Simulation summary

According to PBEsol ΔSCF on HSE06 geometries, a Zn atom (bonded to 3 O at 1.97 to 2.15 Å and 1 Ga at 2.48 Å; 1.6 Å from the defect's centre; 1.3 Å into the amorphous In3GaZn2O8 from the interface) at an O vacancy (charge 0; 0.5 Å into the amorphous In3GaZn2O8 from the interface) in a stack of a-HfO2/a-In3GaZn2O8 stack (remark: atoms' shifts narrowly missed their lab check; one small model of the interface) has a Zn 2p binding energy shift relative to the average inside the defect-free amorphous In3GaZn2O8 of 0.05 eV, an initial-state component of the Zn 2p binding-energy shift, referenced to the average peak position inside the pristine a-In3GaZn2O8 of 0.56 eV and a Zn 2p CLS, screening part (ref. mean line inside defect-free a-In3GaZn2O8) of -0.51 eV.
According to RPBE//rev-vdW-DF2, the dissociation of adsorbed SiH3N(CH3)2 into adsorbed SiH2N(CH3)2 and H on the Cl-covered, Si-terminated TaSi2(10-12) surface (7.9 Cl nm⁻²) (1.53 nm² cell) (remark: the layer has a lower arrangement that the search missed; the surface itself rearranges; the layer rearranges into a higher form than its reference, and a lower one may exist; may include a further rebuilding of the surface) has an E_TS(covered) − E_TS(clean), both relative to the gas phase of 1.69 eV.